Computed values

We ran DFT-HSE06 on F_O-Si_Hf in HfO2 (Pca2_1, no. 29) (charge 0, spin 1/2, on the O site with 3 Hf at a mean 2.10 Å, about C1 symmetry, nucleus: F with 2 Hf at 2.07 to 2.17 Å, part of the defect, 2.63 Å from the atom with the most spin) (remark: this charge is never the stable one; the electron may be partly the host's own; in a test radical the isotropic part was over 25% off the all-electron value) and found that its a_iso(¹⁹F) is 241 MHz and its ¹⁹F dipolar hyperfine coupling T (A∥ = A_iso + 2T) is 29.2 MHz.